am-InGaZnO$_4$, O atom (neighbours In at 2.10 Å (which has 5 O), In at 2.13 Å (5 O), In at 2.18 Å (6 O); 2.51 Å from the defect) at interstitial H (charge -1; as H on metal; nearest metals Zn at 1.7 Å, Zn at 1.7 Å, Ga at 2.2 Å, In at 2.8 Å and In at 3.0 Å); r²SCAN ΔSCF (remark: not checked against measurements; a learned potential made the glass; usually not the lowest form at this charge; without the cell's charged background, about 0.2 eV higher per unit of positive charge); O 1s core-level binding energy shift relative to the O average in the defect-free film: -1.22 eV
single Ta_Si defect 4.2 Å beneath the Si-terminated TaSi$_2$(10$\bar{1}$2) surface; BEEF-vdW on rescaled rev-vdW-DF2 geometries (remark: the same calculation in rev-vdW-DF2 missed its lab check on pure metals); E$_f$(Ta_Si) with respect to solid Ta and Si: 1.84 eV
CH3Cl adsorbed on N-terminated ε-TaN(10-11); optB88-vdW//rev-vdW-DF2 (remark: the same calculation in rev-vdW-DF2 missed its lab check); E$_{ad}$ (negative = bound): -1.18 eV; reaction energy to form it from the gases CH$_4$, HCl and H$_2$: -0.36 eV
the reaction Mo(N(CH3)2)2* → Mo(N(CH3)2)* + N(CH3)2* on Si-terminated tetragonal MoSi2(112); r²SCAN+rVV10//rev-vdW-DF2 (remark: the same calculation in rev-vdW-DF2 missed its lab check; no saddle was found on the path); energy barrier of the proposed pathway from the adsorbed reactant: 0.98 eV
amorphous HfO$_2$ film surface with an areal OH density of 6.7/nm², reaction Hf(NMe2)4 → HfC8H24N4(H)* (in which the surface's O-H bond parts, with what it took from the surface in brackets; Hf(NMe2)4 = tetrakis(dimethylamido)hafnium) at a full inhibitor layer of trimethoxy(phenyl)silane (bound by SiPh(OMe)3 + H* → SiC8H11O2* + CH4O; 2.5 per nm²), less one molecule per cell,, 1.19 nm² supercell; optB88-vdW//r²SCAN+rVV10 (remark: not checked against measurements; a product has no bond to the surface, and might desorb; one patch of a glass that a learned potential made; the reference layer relaxed to a lower form); reaction energy from the separated reactants to the adsorbed products: -0.83 eV
N on O's site in amorphous Ga-Zn oxide (Ga:Zn = 1:1), at an O site originally bonded to Ga at 1.89 Å, Zn at 1.94 Å, Zn at 1.97 Å, Zn at 2.05 Å, Fermi level at the conduction band minimum, against ½N2 and ½O2; hybrid DFT (HSE06) (remark: a learned potential made the glass; not checked against measurements, and a related check on crystals missed; one site in one model); formation energy at charge +1: 6.17 eV; formation energy at charge -1: 3.12 eV
the reaction N2H4* + Br* → NH2NH* + HBr* on Mo(111); harmonic transition-state theory on optB88-vdW//rev-vdW-DF2 (remark: the same calculation in rev-vdW-DF2 missed its lab check on barriers); log10 k$_{fwd}$ (s⁻¹ per site, unit coverages) at 200 °C: -1.7; log10 k$_{fwd}$ (s⁻¹ per site, unit coverages) at 300 °C: 1.0; log10 k$_{fwd}$ (s⁻¹ per site, unit coverages) at 400 °C: 2.9; log10 of the reverse rate constant in s⁻¹ at 300 °C, per site at unit coverages: 11.2
amorphous SiO$_2$ film surface with an areal OH density of 4.1/nm², (2,4-dimethylpentadienyl)(ethylcyclopentadienyl)ruthenium adsorbed on a full inhibitor layer of bis(dimethylamino)dimethylsilane (bound by SiMe2(NMe2)2 + H* → SiC4H12N* + C2H7N; 2.1 per nm²), 1.45 nm² supercell; r²SCAN+rVV10 (remark: not checked against measurements; one patch of a glass that a learned potential made; the slab has a lower form); molecular adsorption energy (negative if bound): -0.81 eV
BN (space group F-43m), Fe on B's site at the coherent twin boundary on (111), a rotation twin, charge 0; PBEsol on r²SCAN geometries (remark: not checked against measurements; the reference site may not be converged; the guest's magnetic state differs between sites; this method finds another magnetic state); ΔE$_{seg}$ (site adjacent to the fault plane, nearest position, negative = segregation favored): 0.142 eV; minimum segregation energy among sites near the fault, negative if attractive: 0.111 eV
the gas-phase dissociative electron attachment e⁻ + SeH(tBu) → SeH⁻ + tBu; B2GP-PLYP-D3(BJ)//ωB97X-D3(BJ) (remark: not checked against measurements); thermochemical threshold at 0 K: 0.43 eV
amorphous Al$_2$O$_3$ capacitor with TaN(001) electrodes and 4.8 excess O atoms per nm², N atom (bonded to 5 Ta at 2.07 to 2.34 Å; 2.3 Å from the defect's centre; 4.0 Å into the electrode from the electrode's outer plane) at interstitial O (3.3 Å into the electrode from the electrode's outer plane) in a stack; LAK ΔSCF on r²SCAN geometries (remark: atoms' shifts narrowly missed their lab check; one small model of the interface; the stack has a lower, rebuilt form; includes a wider rearrangement of the stack); ΔBE (N 1s, same atom, with defect minus without): -1.12 eV
beta-silicon nitride, Pt incorporated on the Si sublattice (Pt$_{Si}$), charge +1, spin 1/2, about Cs symmetry, nucleus: N with 3 Si at 1.71 to 1.73 Å, 4.39 Å from the atom with the most spin; hybrid DFT (HSE06); spin-up minus spin-down p occupation in the atom's PAW sphere: 0.019 electrons
H-terminated Si(001)-(2×1) except at the reaction site, reaction AsH3(g) → AsH2* + H* (dissociative adsorption) at neighbouring atoms of two dimers in one row (bare Si and bare Si), 2.36 nm² surface cell; RPBE//r²SCAN+rVV10 (remark: not checked against measurements); binding energy before reaction (negative if bound): -0.34 eV; E(product) − E(separated reactants): -2.27 eV
reaction SeO$_3$(g) + e⁻ → SeO$_2$(g) + O⁻(g); ωB97M-V//ωB97X-D3(BJ) (remark: not checked against measurements); thermochemical threshold at 0 K: 0.47 eV
the gas-phase reaction SiH3Et → SiH2 + C2H6; CCSD(T)//PBE0-D3(BJ) (remark: the same calculation in ωB97M-V missed its lab check); Δ‡H at 298 K (one step): 287.7 kJ mol⁻¹
WCl$_5$ + AlH$_3$ → WHCl$_4$ + AlH$_2$Cl (gas-phase ligand exchange); ωB97X-D3(BJ); ΔS of reaction at 1 bar and 298 K: 34.9 J/(mol K); change in zero-point energy on reaction: 7.4 kJ mol⁻¹
gaseous Pd(PF3), name: (trifluorophosphine)palladium; binary-encounter-Bethe (BEB) theory on Hartree-Fock orbitals with an ωB97M-V threshold (remark: not checked against measurements; Hartree-Fock's electronic state may differ from DFT's); total electron-impact ionization cross section at 70 eV: 10.6 Å²; total electron-impact ionization cross section at 100 eV: 11.0 Å²; total electron-impact ionization cross section at 200 eV: 9.69 Å²; total electron-impact ionization cross section at 500 eV: 6.24 Å²; total electron-impact ionization cross section at 1000 eV: 3.93 Å²
the Σ13 (431)[-111] symmetric tilt grain boundary in fcc Au; PBEsol + spin-orbit coupling + Landauer transport (remark: the same calculation in r2SCAN missed its lab check); RA: 0.199 fΩ m²; mean probability of electron backscattering at the interface: 14.9 %; ballistic Landauer conductance per unit area: 0.7527 ×10¹⁵ S/m²
gaseous ScS⁺, singlet, cation of: scandium monosulfide; ωB97X-D3(BJ); zero-point energy: 0.042 eV; vibrational constant ω$_e$: 675 cm⁻¹
gas-phase Ru(OAc)$_2$⁺ production via e⁻ + Ru(OAc)$_3$ → Ru(OAc)$_2$⁺ + OAc + 2e⁻; ωB97M-V//ωB97X-D3(BJ) (remark: not checked against measurements); thermochemical threshold at 0 K: 11.36 eV
4H-SiC (space group P63mc), Ge on Si's site next to a vacancy of C, 4H polytype, charge +1, spin 1/2, on the hexagonal site of Si and the quasi-cubic site of C, about Cs symmetry, nucleus: Si with 3 C at 1.84 to 1.89 Å, 3.27 Å from the atom with the most spin; DD-PBE0 on HSE06 geometries; spin density integrated over the atom's Voronoi cell: 0.125 electrons
damiaoite (PtIn$_2$), r2SCAN-relaxed structure; HSE06 + Boltzmann transport with a constant mean free path (remark: the same calculation in r2SCAN missed its lab check); apparent charge-carrier density from the modulus of the mean Hall constant at 295 K: 9.61 ×10²² cm⁻³; Hall mobility per nanometre of carrier mean free path (T = 295 K): 0.689 cm2/V·s
amorphous In-Ga-Zn oxide (In:Ga:Zn = 1:4:1), Ga atom (neighbours O at 1.83, 1.86 and 1.92 Å; H at 1.55 Å; nearest metal Zn at 2.95 Å; 1.55 Å from the defect) at interstitial H (charge -1; as H on metal; nearest metals Ga at 1.6 Å, Ga at 2.9 Å, Ga at 3.1 Å, In at 3.2 Å and In at 3.2 Å); DFT (r2SCAN) (remark: not checked against measurements; a learned potential made the glass; usually not the lowest form at this charge; includes a lasting rearrangement of the glass; without the cell's charged background, about 0.2 eV higher per unit of positive charge; with the core hole its sign may differ); Ga 1s binding energy shift in the initial-state approximation, relative to the Ga mean in the pristine film: -0.31 eV; initial-state gallium 1s core-electron binding energy minus that of the same atom without the defect: -0.55 eV
SiO2 on Si(001) under 1.5% biaxial tension, Si atom (bonded to 4 O at 1.53 to 1.70 Å; 1.5 Å from the defect's centre; 4.0 Å into the amorphous SiO2 from the interface) at an O dangling bond (backed by one Si) (charge -1; 5.5 Å into the amorphous SiO2 from the interface) in a stack; hybrid DFT (HSE06) (remark: one small model of the interface); silicon partial atomic charge (IAO scheme, ground state): 1.73 e
NH$_3$ adsorbed on the Pt(111)(2×2)-O surface with O in fcc hollows at 1/4 ML, coverage 0.94 × 10¹⁴ cm⁻², molecular state; rev-vdW-DF2; shortest bond from adsorbate N to surface Pt: 2.14 Å
Cl substituting for Ti at the coincidence interface of C54 TiSi2(001) with bcc Ta(110), substituting for Ti 0.9 Å from the interface plane, one solute atom per 1.18 nm², matched at 6:15 surface cells, rotated by 10.7°, Ta strained by 1.6% and 0.2%, with a the shortest axis and c the longest; DFT (r2SCAN) (remark: not checked against measurements; an idealized interface, with no sites tried inside the Ta); energy change on moving the solute from a substitutional site in bulk TiSi$_2$ to the segregation site: -2.83 eV
MoS$_2$ (monolayer), one impact of a neutral 75 eV Ar atom, normally incident on a substrate at 0 K, aimed 0.1 Å off the center of the widest hollow among the outermost atoms, along a line 1.73 and 1.87 Å from two top-layer sulfur atoms, depths from the outermost substrate atom, negative on the vacuum side; r²SCAN molecular dynamics (remark: one trajectory, not a mean); instantaneous projectile kinetic energy (t = 22.6 fs): 49.68 eV; instantaneous projectile kinetic energy (t = 31.3 fs): 43.00 eV; instantaneous projectile kinetic energy (t = 40.5 fs): 40.27 eV; instantaneous projectile kinetic energy (t = 53.7 fs): 49.73 eV; instantaneous projectile kinetic energy (t = 62.1 fs): 50.02 eV
gas-phase reaction Ga(NMe2)2(OH) → Ga(NMe2)2 + OH; r²SCAN-D4//PBE0-D3(BJ) (remark: not checked against measurements); bond dissociation enthalpy at 298 K: 414.2 kJ mol⁻¹
H⁻ formation from gas-phase GaH$_2$Cl⁻ by neutral loss of GaHCl; ωB97M-V//ωB97X-D3(BJ) (remark: not checked against measurements); dissociation energy at 0 K: 3.24 eV
gaseous Ta(NEtMe)2, name: bis(ethylmethylamido)tantalum; ωB97M-V//ωB97X-D3(BJ) (remark: not checked against measurements; a ground state's spin is unsure); AIE (cation rearranges): 5.57 eV; adiabatic electron affinity EA_ad: 0.08 eV; anion vertical electron detachment energy (VEDE): 0.24 eV
AlMe2Cl adsorbed on Ge(100)-(2×1), with one OH and one H on each dimer, and every OH on the same side of the row, coverage 0.78 × 10¹⁴ cm⁻², molecular state; rev-vdW-DF2//r²SCAN+rVV10 (remark: not checked against measurements; counts from the monomer, though the vapour can be largely dimers); energy of adsorption, negative when adsorption is favorable: -1.76 eV
the gas-phase reaction Y(OiPr)3 + NH3 → Y(NH2)(OiPr)2 + iPrOH; CCSD(T)//PBE0-D3(BJ) (remark: not checked against measurements); ΔH_298K for the reaction: 82.2 kJ mol⁻¹